Within r2SCAN, hexagonal Th7Sb6F10 in P-6 is found to have a shear modulus of elasticity of 44 GPa and an elastic modulus (E) of 108 GPa.
Within r2SCAN, Ni2Al2Ge in P3m1 is found to have a shear modulus of elasticity of 92 GPa and an elastic modulus (E) of 228 GPa.
Within r²SCAN+rVV10, tetragonal ZrSiBi in P4/nmm is found to have a shear modulus of elasticity of 77 GPa and an elastic modulus (E) of 185 GPa.
Within r2SCAN, monoclinic BiCu16Hg8Si7Te31I in Cm is found to have a shear modulus of elasticity of 20 GPa and an elastic modulus (E) of 53 GPa.